{"formula": "amorphous H50Si50 at 2.073 g/cm³", "xc": "r2SCAN+rVV10", "remark": "a learned potential made the glass", "harmonic specific heat at 100 K [J/(g K)]": 0.341, "harmonic specific heat at 150 K [J/(g K)]": 0.528, "harmonic specific heat at 200 K [J/(g K)]": 0.700, "harmonic specific heat at 250 K [J/(g K)]": 0.844, "harmonic specific heat at 300 K [J/(g K)]": 0.958, "harmonic specific heat at 400 K [J/(g K)]": 1.12}
{"formula": "glassy SnZnAlOx (Sn:Zn:Al = 52:28:20)", "xc": "r2SCAN", "remark": "a learned potential made the glass", "zero-frequency dielectric constant": 12.810}
{"formula": "amorphous Si71Na19Al10 oxide", "xc": "r2SCAN+rVV10", "remark": "a learned potential made the glass; the cells have voids", "electronic contribution to the dielectric constant": 2.18, "zero-frequency dielectric constant": 4.97}
{"formula": "amorphous Ni61Pt22B17", "xc": "r2SCAN", "remark": "a learned potential made the glass; this method failed its lab check", "total thermal conductivity k (600 K) [W/m-K]": 18.0}
{"formula": "glassy As–Te–Se (31 at.% As, 50 at.% Te and 19 at.% Se)", "xc": "r2SCAN+rVV10", "remark": "a learned potential made the glass; this method failed its lab check; its conductivities tend to be low", "Allen–Feldman thermal conductivity κAF at T = 100 K [W/m-K]": 0.125, "Allen–Feldman thermal conductivity κAF at T = 150 K [W/m-K]": 0.129, "Allen–Feldman thermal conductivity κAF at T = 200 K [W/m-K]": 0.131, "Allen–Feldman thermal conductivity κAF at T = 250 K [W/m-K]": 0.132, "Allen–Feldman thermal conductivity κAF at T = 400 K [W/m-K]": 0.133, "Allen–Feldman thermal conductivity κAF at T = 500 K [W/m-K]": 0.133}
{"formula": "glassy Si-Ba-Al-B-O-N (cation ratio Si:Ba:Al:B = 84:6:5:5, N/(N+O) = 0.41)", "xc": "r2SCAN+rVV10", "remark": "a learned potential made the glass", "harmonic specific heat at 500 K [J/(g K)]": 0.871, "harmonic specific heat at 600 K [J/(g K)]": 0.931}
{"formula": "glassy Ge–As–Se (37 at.% Ge, 23 at.% As and 40 at.% Se)", "xc": "r2SCAN+rVV10", "remark": "a learned potential made the glass; this method failed its lab check; its conductivities tend to be low", "Allen–Feldman thermal conductivity κAF at 300 K [W/m-K]": 0.190, "heat diffusivity at 300 K [mm²/s]": 0.129}
{"formula": "glassy Sn–As–Sb–Te (15 at.% Sn, 22 at.% As, 27 at.% Sb and 36 at.% Te)", "xc": "r2SCAN+rVV10", "remark": "a learned potential made the glass; its conductivities tend to be high", "glass-limit thermal conductivity at 300 K from Cahill's formula [W/m-K]": 0.28, "glass-limit thermal conductivity from Cahill's formula for T ≫ ΘD [W/m-K]": 0.29, "longitudinal sound velocity [km s⁻¹]": 2.47, "transverse speed of sound [km s⁻¹]": 1.35}
{"formula": "amorphous Sn63In21Ga16 oxide", "xc": "r2SCAN with HSE06's shift", "remark": "a learned potential made the glass", "index of refraction at 633 nm": 2.082}
{"formula": "non-crystalline Ni–Hf–Al (52 at.% Ni, 35 at.% Hf and 13 at.% Al)", "xc": "r2SCAN", "remark": "a learned potential made the glass; some cells are partly ordered", "volumetric mass density [g cm⁻³]": 10.8}
{"formula": "glassy Ge–Sb–Te (45 at.% Ge, 25 at.% Sb and 30 at.% Te)", "xc": "r2SCAN+rVV10", "remark": "a learned potential made the glass", "harmonic specific heat at 100 K [J/(g K)]": 0.185, "harmonic specific heat at 150 K [J/(g K)]": 0.213, "harmonic specific heat at 200 K [J/(g K)]": 0.226, "harmonic specific heat at 250 K [J/(g K)]": 0.233, "harmonic specific heat at 300 K [J/(g K)]": 0.237, "harmonic specific heat at 400 K [J/(g K)]": 0.241}
{"formula": "glassy Hf-La-Zr-Al-O-N (cation ratio Hf:La:Zr:Al = 49:21:17:13, N/(N+O) = 0.06)", "xc": "r2SCAN+rVV10", "remark": "a learned potential made the glass; this method failed its lab check; its conductivities tend to be low", "Allen–Feldman thermal conductivity κAF at T = 100 K [W/m-K]": 0.381, "Allen–Feldman thermal conductivity κAF at T = 150 K [W/m-K]": 0.526, "Allen–Feldman thermal conductivity κAF at T = 200 K [W/m-K]": 0.635, "Allen–Feldman thermal conductivity κAF at T = 250 K [W/m-K]": 0.714, "Allen–Feldman thermal conductivity κAF at T = 400 K [W/m-K]": 0.841, "Allen–Feldman thermal conductivity κAF at T = 500 K [W/m-K]": 0.880}
{"formula": "glassy Ge–As–Se–S (27 at.% Ge, 31 at.% As, 15 at.% Se and 27 at.% S)", "xc": "r2SCAN with HSE06's shift", "remark": "a learned potential made the glass; this method failed a lab check: Tauc gap, between like materials", "computed Tauc band gap [eV]": 1.211}
{"formula": "amorphous Fe44Co37Nb12Si7", "xc": "r2SCAN", "remark": "a learned potential made the glass; some cells are partly ordered", "harmonic specific heat at 500 K [J/(g K)]": 0.406, "harmonic specific heat at 600 K [J/(g K)]": 0.410}
{"formula": "amorphous Si85Sr15 oxide", "xc": "r2SCAN+rVV10", "remark": "a learned potential made the glass; this method failed its lab check; its conductivities tend to be low", "Allen–Feldman thermal conductivity κAF at T = 600 K [W/m-K]": 0.961}
{"formula": "glassy Ge–Te–S (20 at.% Ge, 52 at.% Te and 28 at.% S)", "xc": "r2SCAN+rVV10", "remark": "a learned potential made the glass", "volumetric mass density [g cm⁻³]": 4.61}